First-principles data

Crystal & Functional & Remark & per-path rate constant for interlayer hopping down the step at 25 °C [s⁻¹] & per-path rate constant for interlayer hopping down the step at 100 °C [s⁻¹] & per-path rate constant for interlayer hopping down the step at 250 °C [s⁻¹] & per-path rate constant for interlayer hopping down the step at 400 °C [s⁻¹] \\
\hline
a single Cr adatom at a B step (with a triangular microfacet) of Ag(111) & transition-state theory on r2SCAN+rVV10 & this method missed its lab check on barriers & 170000 & 4.4e+06 & 1.8e+08 & 1.4e+09 \\